Simulation summary

r2SCAN+rVV10 with HSE06 band edges run on tetragonal AlInAs2(100) [zincblende (110)]/orthorhombic Na3AgO2(110) heterojunction finished: valence band discontinuity ΔEv (positive if higher in AlInAs2) = 0.382 eV, conduction band discontinuity ΔEc (positive if higher in AlInAs2) = -0.514 eV
r2SCAN+rVV10 run on orthorhombic PtSi(101) covered by bcc V(111) finished: interfacial work of separation = 4.76 J/m^2, shortest nearest-neighbor distance across the interface = 2.39 Å, ΔΦ (V relative to PtSi) = -1.47 eV
r2SCAN run on Cu2Mg11S12 (#166) finished: calculated bandgap energy = 2.06 eV
HSE06 with spin-orbit coupling where it matters, at 300 K run on MgAl2Te4 (#227) finished: density of states effective mass for electrons mde with the HSE06 hybrid functional = 0.30 m₀
HSE06+SOC run on GaAsSb (93.75% Sb)/AlAs interface, coherently strained to (001)-oriented In0.875Ga0.125As0.1875P0.8125 finished: conduction band discontinuity ΔEc (positive if higher in AlAs) = -0.283 eV, valence band discontinuity ΔEv (positive if higher in GaAs0.0625Sb0.9375) = 1.28 eV, calculated bandgap of GaAs0.0625Sb0.9375 = 0.670 eV, calculated bandgap of AlAs = 1.67 eV
r2SCAN+rVV10 run on orthorhombic CsO(011) covered by rhombohedral Al2O3(0001) finished: interfacial work of separation = 1.10 J/m^2, shortest nearest-neighbor distance across the interface = 1.79 Å, interface dipole (ID) = 2.98 eV
r2SCAN+rVV10 run on tetragonal Ba2PbO4(001) covered by α-Pt2Si(100) finished: shortest nearest-neighbor distance across the interface = 1.63 Å, interface dipole (ID) = 2.96 eV
r2SCAN+rVV10 with HSE06 band edges run on cubic Ar(100)/cubic LiCl(100) heterojunction finished: valence band discontinuity ΔEv (positive if higher in Ar) = -3.09 eV, conduction band discontinuity ΔEc (positive if higher in Ar) = -0.570 eV
dielectric-dependent PBE0 run on amorphous LaTaO4/GaN (remark: a learned potential made the glass) finished: calculated band-gap energy of the gate insulator = 5.80 eV
HSE06+SOC run on AlGaN (18.75% Al)/InGaN (25% In) interface, coherently strained to (10−10)-oriented GaN (remark: this method failed a lab check: barrier for holes) finished: valence band discontinuity ΔEv (positive if higher in Al0.1875Ga0.8125N) = -0.313 eV
r2SCAN run on MnHf3N4 (#221) finished: average volume per atom = 11.4 A^3/atom
HSE06 run on Tl2Ge2O7 (#12) finished: calculated lowest direct bandgap = 2.30 eV, calculated band-gap energy (incl. SOC) = 1.94 eV
r2SCAN run on TlY2Ta3O12 (#13) finished: shear modulus of elasticity = 58 GPa, elastic modulus (E) = 150 GPa
r2SCAN+rVV10 with HSE06 band edges run on perovskite NdScO3(100)/cubic SrTiO3(110) heterojunction (remark: 4f levels left out) finished: valence band discontinuity ΔEv (positive if higher in NdScO3) = -0.240 eV, conduction band discontinuity ΔEc (positive if higher in NdScO3) = 2.54 eV
r2SCAN+rVV10 with HSE06 band edges run on rhombohedral GaF3(01-12)/rhombohedral IrF3(01-12) heterojunction finished: valence band discontinuity ΔEv (positive if higher in GaF3) = -4.30 eV, conduction band discontinuity ΔEc (positive if higher in GaF3) = 0.235 eV
r2SCAN+rVV10 run on hexagonal CrSi2(10-10) covered by zinc-blende ZnTe(110), coincidence cell 2 finished: shortest nearest-neighbor distance across the interface = 2.40 Å